Calculated properties

Yb(H2SO4)2(HSO4)2 (P-1) was studied in r2SCAN+rVV10 shifted to the HSE06 gap, where its onset of direct absorption at 1 per μm equals 4.69 eV, its theoretical onset above band gap equals 1.69 eV, its onset of direct absorption at 10 per μm equals 5.02 eV, its direct absorption at 589 nm equals 0.00 per μm and its efficiency of an ideal solar cell 0.5 μm thick by direct absorption equals 0.7 %.
Within r2SCAN shifted to the HSE06 gap, Cu2MgF6 (Pnnm) is found to have an onset of direct absorption at 1 per μm of 4.85 eV, a theoretical onset above band gap of 0.01 eV, an onset of direct absorption at 10 per μm of 4.86 eV, a direct absorption at 589 nm of 0.00 per μm and an efficiency of an ideal solar cell 0.5 μm thick by direct absorption of 0.0 %.